DFT results

SrAgP (#194); HSE06+SOC; undoped carriers of each sign (600 K) 7.1e+15 per cm³; undoped carriers of each sign (900 K) 3.3e+17 per cm³
ordered Hg<sub>0.5</sub>Cd<sub>0.5</sub>Te (#31); HSE06+SOC; undoped carriers of each sign (300 K) 2.2e+14 per cm³; undoped carriers of each sign (600 K) 6.5e+16 per cm³; undoped carriers of each sign (900 K) 5.9e+17 per cm³
Ta<sub>2</sub>Rh<sub>2</sub>GaSb (#122); r2SCAN+SOC (remark: The undoped crystal's own electrons and holes change the coefficient by 10 μV/K or more up to 10¹⁹ per cm³ at 900 K, and the second set's often at heavier doping and lower temperature too. Those values, of which some even have their sign reversed, hang on the gap, and on giving electrons and holes the same relaxation time. HSE06 gives these bands a gap of 1.27 eV); undoped carriers of each sign (600 K) 1.4e+16 per cm³; undoped carriers of each sign (900 K) 7.2e+17 per cm³
BaPt<sub>2</sub>S<sub>4</sub> (#11); r2SCAN+SOC (remark: The undoped crystal's own electrons and holes change the coefficient by 10 μV/K or more up to 10¹⁸ per cm³ at 900 K, and the second set's often at heavier doping and lower temperature too. Those values hang on the gap, and on giving electrons and holes the same relaxation time. r2SCAN usually makes a gap too narrow. HSE06 gives these bands a gap of 2.12 eV); undoped carriers of each sign (900 K) 6.4e+16 per cm³
Ba<sub>2</sub>HfS<sub>4</sub> (#139); r2SCAN+SOC (remark: The undoped crystal's own electrons and holes change the coefficient by 10 μV/K or more up to 10¹⁸ per cm³ at 900 K, and the second set's often at heavier doping and lower temperature too. Those values hang on the gap, and on giving electrons and holes the same relaxation time. r2SCAN usually makes a gap too narrow. HSE06 gives these bands a gap of 1.62 eV); undoped carriers of each sign (600 K) 2e+15 per cm³; undoped carriers of each sign (900 K) 1.6e+17 per cm³
Ag<sub>2</sub>CdSiTe<sub>2</sub>Se<sub>2</sub> (#5); HSE06+SOC; undoped carriers of each sign (600 K) 1.5e+14 per cm³; undoped carriers of each sign (900 K) 1.7e+16 per cm³
AgHg<sub>2</sub>InS<sub>4</sub> (#8); HSE06+SOC; undoped carriers of each sign (600 K) 2.2e+16 per cm³; undoped carriers of each sign (900 K) 4.3e+17 per cm³
HoCuGe (#194); HSE06; undoped carriers of each sign (300 K) 8.9e+20 per cm³; undoped carriers of each sign (600 K) 9.4e+20 per cm³; undoped carriers of each sign (900 K) 1e+21 per cm³
MgCd<sub>2</sub>Te<sub>3</sub> (#9); r2SCAN+SOC; undoped carriers of each sign (900 K) 1.3e+15 per cm³
Bi<sub>2</sub>Ge<sub>2</sub>Te<sub>5</sub> (#160); r2SCAN+SOC (remark: The undoped crystal's own electrons and holes change the coefficient by 10 μV/K or more up to 10¹⁹ per cm³ at 300 K, up to 10²⁰ at 600 K and up to 10²⁰ at 900 K, and the second set's often at heavier doping and lower temperature too. Those values, of which some even have their sign reversed, hang on the overlap, and on giving electrons and holes the same relaxation time. r2SCAN can close a real gap. HSE06 gives these bands no gap); undoped carriers of each sign (300 K) 2.5e+19 per cm³; undoped carriers of each sign (600 K) 6.7e+19 per cm³; undoped carriers of each sign (900 K) 1.3e+20 per cm³
CaP<sub>2</sub> (#14); r2SCAN+SOC (remark: The undoped crystal's own electrons and holes change the coefficient by 10 μV/K or more up to 10¹⁸ per cm³ at 900 K, and the second set's often at heavier doping and lower temperature too. Those values hang on the gap, and on giving electrons and holes the same relaxation time. r2SCAN usually makes a gap too narrow. HSE06 gives these bands a gap of 1.52 eV); undoped carriers of each sign (600 K) 3e+15 per cm³; undoped carriers of each sign (900 K) 2.2e+17 per cm³
AlSe (P63/mmc); HSE06+SOC; undoped carriers of each sign (900 K) 1.8e+15 per cm³
rock-salt LaN (Fm-3m); HSE06+SOC; undoped carriers of each sign (600 K) 1.5e+17 per cm³; undoped carriers of each sign (900 K) 2.6e+18 per cm³
WMoSe3S (P-6m2); r2SCAN+SOC (remark: The undoped crystal's own electrons and holes change the coefficient by 10 μV/K or more up to 10¹⁸ per cm³ at 600 K and up to 10¹⁹ at 900 K, and the second set's often at heavier doping and lower temperature too. Those values, of which some even have their sign reversed, hang on the gap, and on giving electrons and holes the same relaxation time. r2SCAN usually makes a gap too narrow. HSE06 gives these bands a gap of 0.79 eV); undoped carriers of each sign (300 K) 2.5e+14 per cm³; undoped carriers of each sign (600 K) 1.8e+17 per cm³; undoped carriers of each sign (900 K) 2.2e+18 per cm³
Ru3Al2Si3 (P-1); HSE06+SOC; undoped carriers of each sign (300 K) 1.1e+14 per cm³; undoped carriers of each sign (600 K) 1.9e+17 per cm³; undoped carriers of each sign (900 K) 3.5e+18 per cm³
NiPt<sub>2</sub>Se<sub>6</sub> (#12); r2SCAN+SOC (remark: The undoped crystal's own electrons and holes change the coefficient by 10 μV/K or more up to 10²⁰ per cm³ at 300 K, up to 10²⁰ at 600 K and up to 10²¹ at 900 K, and the second set's often at heavier doping and lower temperature too. Those values, of which some even have their sign reversed, hang on the overlap, and on giving electrons and holes the same relaxation time. r2SCAN can close a real gap. HSE06 gives these bands a gap of 0.11 eV); undoped carriers of each sign (300 K) 1.2e+20 per cm³; undoped carriers of each sign (600 K) 2.3e+20 per cm³; undoped carriers of each sign (900 K) 3.7e+20 per cm³
Hf<sub>2</sub>RuPdSb<sub>2</sub> (#122); HSE06+SOC; undoped carriers of each sign (600 K) 2e+15 per cm³; undoped carriers of each sign (900 K) 1.6e+17 per cm³
CdZnSe2 (Cm); r2SCAN+SOC; undoped carriers of each sign (900 K) 8.6e+15 per cm³
Ag<sub>3</sub>Hg<sub>2</sub>In<sub>3</sub>Te<sub>8</sub> (#81); HSE06+SOC; undoped carriers of each sign (300 K) 1.7e+14 per cm³; undoped carriers of each sign (600 K) 5.9e+16 per cm³; undoped carriers of each sign (900 K) 5.9e+17 per cm³
In<sub>4</sub>GeS<sub>4</sub> (#205); r2SCAN+SOC; undoped carriers of each sign (900 K) 2.6e+15 per cm³
AgGaTeSe (#24); HSE06+SOC; undoped carriers of each sign (600 K) 1.1e+14 per cm³; undoped carriers of each sign (900 K) 1.2e+16 per cm³
Sr<sub>3</sub>GeO (#74); HSE06+SOC; undoped carriers of each sign (300 K) 6e+13 per cm³; undoped carriers of each sign (600 K) 6.1e+16 per cm³; undoped carriers of each sign (900 K) 9.2e+17 per cm³
HfZr2Ni3PdAs4 (Pm); r2SCAN+SOC (remark: The undoped crystal's own electrons and holes change the coefficient by 10 μV/K or more up to 10²¹ per cm³ at 300 K, up to 10²¹ at 600 K and up to 10²¹ at 900 K, and the second set's often at heavier doping and lower temperature too. Those values, of which some even have their sign reversed, hang on the overlap, and on giving electrons and holes the same relaxation time. r2SCAN can close a real gap. HSE06 gives these bands no gap); undoped carriers of each sign (300 K) 3.6e+20 per cm³; undoped carriers of each sign (600 K) 4.9e+20 per cm³; undoped carriers of each sign (900 K) 7.1e+20 per cm³
Zn2YLaAs2O2 (P4mm); HSE06+SOC; undoped carriers of each sign (900 K) 5.8e+15 per cm³
Te<sub>3</sub>Se<sub>4</sub> (#12); HSE06+SOC; undoped carriers of each sign (300 K) 1e+21 per cm³; undoped carriers of each sign (600 K) 1e+21 per cm³; undoped carriers of each sign (900 K) 1.1e+21 per cm³
As<sub>2</sub>Se<sub>3</sub> (arsenic triselenide) (#2); r2SCAN+SOC; undoped carriers of each sign (900 K) 2.7e+16 per cm³
2H-LiNbS2 (P63/mmc); r2SCAN+SOC (remark: The undoped crystal's own electrons and holes change the coefficient by 10 μV/K or more up to 10¹⁸ per cm³ at 900 K, and the second set's often at heavier doping and lower temperature too. Those values hang on the gap, and on giving electrons and holes the same relaxation time. r2SCAN usually makes a gap too narrow. HSE06 gives these bands a gap of 1.13 eV); undoped carriers of each sign (600 K) 3.1e+16 per cm³; undoped carriers of each sign (900 K) 8.7e+17 per cm³
Rb<sub>2</sub>Se<sub>3</sub> (#36); r2SCAN+SOC (remark: The undoped crystal's own electrons and holes change the coefficient by 10 μV/K or more up to 10¹⁹ per cm³ at 900 K, and the second set's often at heavier doping and lower temperature too. Those values, of which some even have their sign reversed, hang on the gap, and on giving electrons and holes the same relaxation time. r2SCAN usually makes a gap too narrow. HSE06 gives these bands a gap of 1.55 eV); undoped carriers of each sign (600 K) 1.7e+16 per cm³; undoped carriers of each sign (900 K) 7.7e+17 per cm³
Sn<sub>3</sub>SeS<sub>3</sub> (#11); r2SCAN+SOC (remark: The undoped crystal's own electrons and holes change the coefficient by 10 μV/K or more up to 10¹⁹ per cm³ at 300 K, up to 10²⁰ at 600 K and up to 10²⁰ at 900 K, and the second set's often at heavier doping and lower temperature too. Those values, of which some even have their sign reversed, hang on the overlap, and on giving electrons and holes the same relaxation time. r2SCAN can close a real gap. HSE06 gives these bands a gap of 0.20 eV); undoped carriers of each sign (300 K) 1e+19 per cm³; undoped carriers of each sign (600 K) 3.6e+19 per cm³; undoped carriers of each sign (900 K) 8e+19 per cm³
In<sub>2</sub>GeS<sub>4</sub> (#62); r2SCAN+SOC (remark: The undoped crystal's own electrons and holes change the coefficient by 10 μV/K or more up to 10¹⁸ per cm³ at 900 K, and the second set's often at heavier doping and lower temperature too. Those values hang on the gap, and on giving electrons and holes the same relaxation time. r2SCAN usually makes a gap too narrow. HSE06 gives these bands a gap of 1.30 eV); undoped carriers of each sign (600 K) 5.2e+15 per cm³; undoped carriers of each sign (900 K) 2e+17 per cm³
NaCl-type neodymium nitride; r2SCAN+SOC (remark: The undoped crystal's own electrons and holes change the coefficient by 10 μV/K or more up to 10¹⁹ per cm³ at 300 K, up to 10²⁰ at 600 K and up to 10²⁰ at 900 K, and the second set's often at heavier doping and lower temperature too. Those values, of which some even have their sign reversed, hang on the gap, and on giving electrons and holes the same relaxation time. r2SCAN usually makes a gap too narrow. In the DFT code and without spin-orbit coupling, HSE06 gives these bands a gap of 0.58 eV); undoped carriers of each sign (300 K) 1.6e+18 per cm³; undoped carriers of each sign (600 K) 1.6e+19 per cm³; undoped carriers of each sign (900 K) 4.9e+19 per cm³
pyrite-type MgTe2 (Pa-3); r2SCAN+SOC; undoped carriers of each sign (900 K) 7.1e+16 per cm³